Calculated properties

Calculations on a Ga atom (bonded to 4 O; 3.93 Å from the defect) at an O vacancy holding one H (charge +1; as H on metal; the missing O was bonded to 2 In and 1 Zn; nearest metals In at 2.1 Å, Zn at 2.5 Å, In at 2.6 Å, Zn at 2.9 Å and Zn at 3.7 Å) in low-density amorphous InGaZnO4 (4.75 g/cm³) with HSE06 on r²SCAN geometries (remark: such values missed their lab check; a learned potential made the glass) yield a ⁷¹Ga NMR quadrupolar coupling parameter C_Q of 18.2 MHz.